optB88-vdW//rev-vdW-DF2 gives SiH3CH3(a) → SiH2CH3(a) + H(a) on Si-terminated t-MoSi2(112) predosed to a coverage of 5.6 I atoms/nm² (supercell area of 1.24 nm²) (remark: the same calculation in rev-vdW-DF2 missed its lab check on clean surfaces' barriers; the surface itself rearranges; the barrier may be far too high, as the path may not begin at the reactant's lowest pose; the layer rearranges into a higher form than its reference, and a lower one may exist; the search may have missed a lower arrangement of the layer) an activation barrier from the adsorbed reactant of 1.17 eV.
r2SCAN+rVV10//rev-vdW-DF2 predicts that the reaction Rh(MeCp)(chd)* → Rh(MeCp)* + chd* on Rh(111) precovered with 5.7 NH per nm² (1.57 nm² cell, chd: 1,3-cyclohexadiene) (remark: the same calculation in rev-vdW-DF2 missed its lab check on clean surfaces' barriers; DFT didn't follow the whole path; the slab's lower magnetic state isn't used) has an activation barrier from the adsorbed reactant of 1.53 eV and an energy of the transition state relative to the gas-phase reactant of 0.48 eV.
r2SCAN+rVV10//rev-vdW-DF2 gives the reaction Cu(acac)* → Cu(CH3C(O)CHC(CH2)O)* + H* on Al/Cu-terminated θ-CuAl2(101) (acac: acetylacetonate) (remark: the same calculation in rev-vdW-DF2 missed its lab check) an activation barrier from the adsorbed reactant of 1.16 eV.
optB88-vdW//rev-vdW-DF2 predicts that the reaction RuO(cymene)* → Ru(cymene)* + O* on Ru(10-15) precovered with 8.9 O per nm² (1.69 nm² cell, cymene: p-cymene) (remark: the same calculation in rev-vdW-DF2 missed its lab check on clean surfaces' barriers; the layer rearranges into a higher form than its reference, and a lower one may exist; the layer has a lower arrangement that the search missed; the search may have missed a lower arrangement of the layer) has an activation barrier from the adsorbed reactant of 0.19 eV.
r2SCAN+rVV10//rev-vdW-DF2 gives the reaction Hf(CH3O)(MeCp)2(CH2)* → Hf(CH3O)(MeCp)2* + CH2* on Si-terminated HfSi(210) (axes b < c < a) (remark: the same calculation in rev-vdW-DF2 missed its lab check) an activation barrier from the adsorbed reactant of 1.24 eV.
r2SCAN+rVV10//rev-vdW-DF2 predicts that the reaction Ni(cyclo[C(CHCH3)CHCHCHCH])* → Ni* + cyclo[C(CHCH3)CHCHCHCH]* on Ni-terminated δ-Ni2Si(100) (axes b < a < c) precovered with 15.3 Si per nm² (supercell area of 1.05 nm²) (remark: the same calculation in rev-vdW-DF2 missed its lab check on clean surfaces' barriers; the saddle has no imaginary mode on a rigid slab; DFT didn't follow the whole path; the saddle is mainly another motion than the bond's breaking) has an activation barrier from the adsorbed reactant of 0.81 eV and a reverse activation barrier from the separately adsorbed products of 0.71 eV.
r2SCAN+rVV10//rev-vdW-DF2 predicts that the reaction cyclo[CH2CH2CH2CH2CH2CH2]* → cyclo[CH2CH2CH2CH2CH2CH]* + H* on Ir(100) (remark: the same calculation in rev-vdW-DF2 missed its lab check) has an activation barrier from the adsorbed reactant of 0.29 eV and an energy of the transition state relative to the gas-phase reactant of -0.62 eV.
r2SCAN+rVV10//rev-vdW-DF2 predicts that SiBrCH3* → CH3* + SiBr* on the Si/Ti-terminated C54-TiSi2(131) surface, indexed with a < b < c (remark: the same calculation in rev-vdW-DF2 missed its lab check; the saddle has no imaginary mode on a rigid slab; the barrier may be too low, as DFT didn't follow the whole path) has an activation barrier from the adsorbed reactant of 1.28 eV.
r2SCAN+rVV10//rev-vdW-DF2 predicts that the reaction Si2Cl6* → SiCl2SiCl3* + Cl* on Si-terminated CoSi2(111) precovered with 1.8 PF3 per nm² (supercell area of 1.12 nm²) (remark: the same calculation in rev-vdW-DF2 missed its lab check on clean surfaces' barriers) has an activation barrier from the adsorbed reactant of 1.19 eV, an energy of the transition state relative to the gas-phase reactant of 0.56 eV and an energy of the transition state less that on the clean surface, both relative to the gas of 0.24 eV.
optB88-vdW//rev-vdW-DF2 gives the surface reaction Zn(C2H5)2Cl_ads → Zn(C2H5)Cl_ads + C2H5_ads over W(110) (remark: the same calculation in rev-vdW-DF2 missed its lab check; a bond is so stretched that an adsorbate may be little more than its pieces; the path may not begin at the reactant's pose; a reactant or product has no intact minimum; further bonds break past the saddle) an activation barrier from the adsorbed reactant of 0.02 eV.
rev-vdW-DF2 gives CH2CHCHC* → CHCHCHC* + H* on the Al-terminated Ni2Al3(10-11) surface (remark: this method missed its lab check) an activation barrier from the adsorbed reactant of 0.89 eV.
r2SCAN+rVV10//rev-vdW-DF2 gives the reaction HfCpCl* → HfCl* + (Cp)* on Hf/N-terminated HfN(100) (remark: the same calculation in rev-vdW-DF2 missed its lab check; only an estimate, as no saddle converged) an activation barrier from the adsorbed reactant of 1.92 eV.
RPBE//rev-vdW-DF2 predicts that the surface reaction SiCl2I_ads → SiClI_ads + Cl_ads on Ti5Si3(0001), Si/Ti termination (remark: the program warned about an electronic state; the barrier may be too low, as DFT didn't follow the whole path) has an activation barrier from the adsorbed reactant of 0.62 eV.
rev-vdW-DF2 predicts that the reaction TiI* → Ti* + I* on Al-terminated γ-TiAl(110) precovered with 17.5 Al per nm² (1.37 nm² cell) (remark: this method missed its lab check on clean surfaces' barriers) has an activation barrier from the adsorbed reactant of 0.93 eV, a reverse activation barrier from the separately adsorbed products of 0.29 eV and an energy of the transition state less that on the clean surface, both relative to the gas of 0.17 eV.
rev-vdW-DF2 predicts that the reaction TaF5* → TaF4* + F* on Si-terminated TaSi2(10-12) precovered with 6.5 CH3 per nm² (supercell area of 1.53 nm²) (remark: this method missed its lab check on clean surfaces' barriers; the surface itself rearranges; the layer rearranges into a higher form than its reference, and a lower one may exist; getting through the layer probably has a higher barrier) has an activation barrier from the adsorbed reactant of 0.67 eV and an energy of the transition state relative to the gas-phase reactant of 0.24 eV.
optB88-vdW//rev-vdW-DF2 predicts that Al(CH3)2Cl* dissociation to Al(CH3)2* and Cl* on the Al/Rh-terminated RhAl(110) surface at a preadsorbed Al coverage of 15.8 nm⁻² (supercell area of 1.01 nm²) (remark: the same calculation in rev-vdW-DF2 missed its lab check on clean surfaces' barriers; the surface itself rearranges) has an activation barrier from the adsorbed reactant of 0.27 eV, an energy of the transition state relative to the gas-phase reactant of -1.13 eV and an energy of the transition state less that on the clean surface, both relative to the gas of 0.32 eV.